La3Ag4Sn2Ge2 (C2/m), (110) surface, 6.5 Å film / r2SCAN+SOC (remark: doubtful: it includes the strain energy of another functional's geometry) / surface energy σ 1.05 J/m²
FeCo4Al3 (P4/mmm), (110) surface, 4.0 Å film / r2SCAN (remark: doubtful) / surface energy σ 2.36 J/m²
Ta₂S₃ (P2₁/m, no. 11), (110) surface, 11.4 Å film / PET-OMAD-S (machine-learned potential) / surface energy σ 1.64 J/m²
Co₄Rh₃ (R3m, no. 160), (112̄0) surface, 6.5 Å film / r2SCAN (remark: doubtful) / surface energy σ 2.32 J/m²
Rh₂SrAs₂ (P2₁/c, no. 14), (001) surface, 8.4 Å film / HSE06 (remark: doubtful: it includes the strain energy of another functional's geometry) / surface energy σ 0.77 J/m²
NbSi2C3 (Imm2), (100) surface, 9.4 Å film / r2SCAN / surface energy σ 1.98 J/m²
Ca2Cu2Si (C2/c), (010) surface, 11.0 Å film / HISS (remark: doubtful: it includes the strain energy of another functional's geometry) / surface energy σ 0.84 J/m²
W₂Sc₂C₃ (C2/m, no. 12), (110) surface, 9.1 Å film / vdW-DF3-opt1 (remark: doubtful: it includes the strain energy of another functional's geometry) / surface energy σ 2.74 J/m²
Co₃Mn (I4/mmm, no. 139), (100) surface, 5.2 Å film / PBEsol / surface energy σ 3.23 J/m²
Pt₂IrMo₃ (P2/m, no. 10), (001) surface, 13.3 Å film / HSE06 (remark: doubtful: it includes the strain energy of another functional's geometry) / surface energy σ 2.61 J/m²
Pt₂Co (P6̄2m, no. 189), (101̄0) surface, 6.3 Å film / PBEsol / surface energy σ 2.09 J/m²
Al₂NiRh (Fm3̄m, no. 225), (110) surface, 12.4 Å film / PBEsol / surface energy σ 1.72 J/m²
Ga₂La₅ (C2/c, no. 15), (001) surface, 8.7 Å film / r2SCAN+D3(BJ) / surface energy σ 0.99 J/m²
NiNb₄P (P4/mcc, no. 124), (101) surface, 7.7 Å film / PET-OMat-S (machine-learned potential) / surface energy σ 2.14 J/m²
tin sesquiselenide (R3̄c, no. 167), (0001) surface, 13.0 Å film / r2SCAN / surface energy σ 0.01 J/m²
AlCoNb (Pnma, no. 62), (010) surface, 7.7 Å film / MS0 (remark: doubtful: it includes the strain energy of another functional's geometry) / surface energy σ 2.32 J/m²